First-principles data

crystal; case; method; remark; oxygen-17 quadrupolar coupling C_Q [MHz]
amorphous InGaZnO4 (a-InGaZnO4); "O atom (bonded to 1 In, 1 Ga and 2 Zn; 2.63 Å from the defect) at an O vacancy holding one H (charge -1; as H on metal; the missing O was bonded to 3 In and 1 Zn; nearest metals Zn at 1.5 Å, Zn at 1.7 Å, Zn at 1.8 Å, Zn at 2.4 Å and Zn at 3.2 Å)"; HSE06 on r2SCAN geometries; "such values missed their lab check; a learned potential made the glass; metals trap two of the electrons, and in HSE06 such forms are almost never as stable as charge +1; includes a lasting rearrangement of the glass"; -3.90